Simulation summary

Q: What does N12 give for RuOs3P2O10 (C2/m) (remark: doubtful: it includes the strain energy of another functional's geometry)?
A: The energy of mixing ΔE_mix (reference states: Os2PO5 and Ru2PO5, both in space group I41/amd) is -3.376 meV per atom.